{"formula": "monoclinic CaNb2O6 (calcium metaniobate)", "sg": "C2/m", "xc": "r²SCAN+D3(BJ)-ATM", "me* [m₀]": 1.22}
{"formula": "orthorhombic MgS2SeZn2", "sg": "Imm2", "xc": "r2SCAN", "me* [m₀]": 0.20}
{"formula": "rhombohedral O6Sb2SnSr", "sg": "R3", "xc": "TASK", "me* [m₀]": 0.92}
{"formula": "tetragonal Se4Sr5Te", "sg": "I4/m", "xc": "r²SCAN+D4", "remark": "doubtful", "me* [m₀]": 0.39}
{"formula": "K2LaBiTe4", "sg": "P2/m", "xc": "PBEsol", "remark": "doubtful: two programs disagree under PBEsol", "me* [m₀]": 0.27}
{"formula": "rhombohedral O3SbY", "sg": "R3m", "xc": "LAK", "me* [m₀]": 0.65}
{"formula": "monoclinic Ba4OS3", "sg": "C2/m", "xc": "r2SCAN", "me* [m₀]": 0.60}
{"formula": "Ga4AlAs2P3", "sg": "Imm2", "xc": "PBEsol", "me* [m₀]": 0.32}
{"formula": "tetragonal LiAlS2 (lithium aluminum disulfide)", "sg": "I-42d", "xc": "EV93", "me* [m₀]": 0.47}
{"formula": "cubic AgBC4P4", "sg": "P-43m", "xc": "MS0", "me* [m₀]": 1.98}
{"formula": "orthorhombic Ca2O4Pd", "sg": "Cmmm", "xc": "r2SCAN", "me* [m₀]": 1.41}
{"formula": "rhombohedral BaBiO6SrV", "sg": "R3", "xc": "PBEsol", "remark": "doubtful", "me* [m₀]": 2.06}
{"formula": "Na2ThPbSeS3", "sg": "Pm", "xc": "r²SCAN+SOC", "me* [m₀]": 0.92}
{"formula": "BaW2S6", "sg": "C2/m", "xc": "r2SCAN", "me* [m₀]": 0.65}
{"formula": "trigonal MgS3Sr2", "sg": "P-3m1", "xc": "r2SCAN", "me* [m₀]": 0.44}
{"formula": "rhombohedral BaI6K2Sr", "sg": "R3", "xc": "PBEsol", "me* [m₀]": 0.33}